Calculated properties

Compound & System & Theory & Remark & Net s spin on the atom (in its PAW sphere) [electrons] & Net p spin on the atom (in its PAW sphere) [electrons] \\
\hline
amorphous gallium zinc oxide with an atomic Ga:Zn ratio of 5:1 & O atom (neighbours Ga at 1.86 Å (which has 5 O), Zn at 1.89 Å (3 O), Zn at 1.99 Å (4 O), Zn at 2.40 Å (4 O); 2.38 Å from the defect) at an O vacancy holding two H (charge +1; as two H on metals; the missing O was bonded to 2 Ga and 2 Zn; nearest metals Ga at 2.0 Å, Zn at 2.0 Å, Zn at 2.3 Å, Ga at 2.4 Å and Ga at 3.3 Å) & r2SCAN & a learned potential made the glass; this form is never the stable one in HSE06 & 0.005 & 0.167 \\